Simulation summary

CHGNet 0.3.0 (machine-learned potential) gives antiperovskite Ca3SnO (Pm-3m) (-1.5% uniaxial strain along [111]) a lowest optical phonon frequency at Γ (imaginary shown as negative) of -210.5 cm-1. r²SCAN+rVV10 predicts that MoNi3 (P63/mmc) has a formation energy of 0.01 eV/atom. r2SCAN predicts that rhombohedral SnCd4Se2Te3 (R3m, #160) has an electronic density of states near the Fermi level (within about 0.2 eV) of 0.129 states/eV per atom. PBEsol gives trigonal CsYTe2 (P-3m1, #164) a B_0 of 29 GPa. r2SCAN gives L10 PtPd (fixed MnPd cell) an electronic density of states near the Fermi level (within about 0.4 eV) of 1.136 states/eV per atom and an ω_max(Γ) of the simulation cell of 194.1 cm-1. r2SCAN gives tetragonal Ba2CuN2 (I4/mmm, #139) an atomic volume of 21.4 Å³ per atom. r2SCAN gives PdLiIn2 (Fm-3m) a ρ of 8.095 g/cm^3, a mean NN distance of 2.838 Å, an a of 6.553 Å and an average nearest-neighbor distance at the 8-coordinate Li site of 2.838 Å. r2SCAN predicts that WNi3 (I4/mmm) has a basal-plane resistivity scaling figure of merit (ρ_0λ) of 7.580 10⁻¹⁶ Ω m² and a c-axis resistivity–mean free path product of 25.49 10⁻¹⁶ Ω m².